When an O atom (bonded to 3 In and 1 Zn; 3.17 Å from the defect) at an O vacancy holding one H (charge -1; as H on metal; the missing O was bonded to 1 Ga and 3 Zn; nearest metals Zn at 1.8 Å, Zn at 1.9 Å, Zn at 2.0 Å, Ga at 3.0 Å and In at 3.3 Å) in non-crystalline InGaZnO4 is calculated with HSE06 on r2SCAN geometries (remark: such values missed their lab check; a learned potential made the glass; it may ionize in a larger cell; metals trap two of the electrons, and in HSE06 such forms are almost never as stable as charge +1), the ¹⁷O quadrupolar coupling constant C_Q is -3.43 MHz.